Within r2SCAN+U, Li2MnNpO6 (space group P1) is found to have a ⟨μ_spin(Mn)⟩ including induced moments of 4 μB.

C20H20MnN6O10 (space group P-1) was studied in r2SCAN+rVV10, where its ⟨μ_spin(Mn)⟩ including induced moments equals 5 μB.

C26H20Mn2N4O12P2 (space group No. 2) was studied in r2SCAN+rVV10, where its ⟨μ_spin(Mn)⟩ including induced moments equals 5 μB.

FeAlO5P (space group No. 14) was studied in r2SCAN+U, where its ⟨μ_spin(Fe)⟩ including induced moments equals 4 μB.

Within r2SCAN+U, La2CoMnO6 (lanthanum cobalt manganite) (space group No. 14) is found to have a ⟨μ_spin(Co)⟩ including induced moments of 3 μB and a ⟨μ_spin(Mn)⟩ including induced moments of 3 μB.

Within r2SCAN+U, FeAgBaF7 (space group No. 9) is found to have a ⟨μ_spin(Ag)⟩ including induced moments of 1 μB and a ⟨μ_spin(Fe)⟩ including induced moments of 5 μB.

Within r2SCAN, CrTi3B4 (space group No. 47) is found to have a ⟨μ_spin(Cr)⟩ including induced moments of 1.26 μB.

Within r2SCAN+U+rVV10, CoCd3Cl8 (space group No. 166) is found to have a ⟨μ_spin(Co)⟩ including induced moments of 3 μB.

Fe-cordierite (Al4Fe2Si5O18) was studied in r2SCAN+U, where its ⟨μ_spin(Fe)⟩ including induced moments equals 4 μB.

Within r2SCAN, CrGeSe3 (space group No. 11) is found to have a ⟨μ_spin(Cr)⟩ including induced moments of 2.84 μB.

Within r2SCAN+U, Cs2Mn(SeO4)2·6H2O (space group No. 14) is found to have a ⟨μ_spin(Mn)⟩ including induced moments of 5 μB.

Within r2SCAN+U+rVV10, NiS2O6F2 (space group P-3) is found to have a ⟨μ_spin(Ni)⟩ including induced moments of 2 μB.

SnNiBi2O6 (space group No. 14) was studied in r2SCAN+U, where its ⟨μ_spin(Ni)⟩ including induced moments equals 2 μB.

Ba2FeAs2O6 (space group C2/m) was studied in r2SCAN+U, where its ⟨μ_spin(Fe)⟩ including induced moments equals 4 μB.

Within r2SCAN, FeNiLa3S7 (space group No. 173) is found to have a ⟨μ_spin(Ni)⟩ including induced moments of 1.88 μB and a ⟨μ_spin(Fe)⟩ including induced moments of 4.9 μB.

Within r2SCAN, Ca3Ni2V3O12 (space group I-42d) is found to have a ⟨μ_spin(Ni)⟩ including induced moments of 1.84 μB.